Calculated properties

An O atom (bonded to 2 In and 2 Zn; 3.78 Å from the defect) at an O vacancy (charge 0; the missing O was bonded to 1 In, 1 Ga and 2 Zn; nearest metals Ga at 1.5 Å, In at 1.9 Å, Zn at 2.2 Å, Zn at 2.5 Å and In at 3.5 Å) in InGaZnO4 (amorphous, quench rate = 270 K/ps) was studied in r²SCAN (remark: such values missed their lab check; a learned potential made the glass), where its C_Q(¹⁷O) equals 3.28 MHz and its asymmetry η_Q of the quadrupole coupling tensor equals 0.58.